r2SCAN meta-GGA gives alpha-tungsten trioxide [P4/nmm] an electronic permittivity by r2SCAN of 5.86. When WO3 (P21/c) is measured, the electronic permittivity is 5 (300 K). r2SCAN meta-GGA gives GeSbI2 [P3m1] a density of 4.99 g/cm³, an energy above competing phases of 37 meV/atom and a cohesive energy of 2.45 eV/atom. r2SCAN meta-GGA gives CoZn₂Ga₂ [Pn-3m] a formation energy of -0.07 eV per atom. r2SCAN, on the structure from HSE06, of the electrons alone, at long wavelengths predicts that zinc titanium nitride [P3m1] has a refractive index in r2SCAN of 3.258 and a birefringence in r2SCAN of 0.473.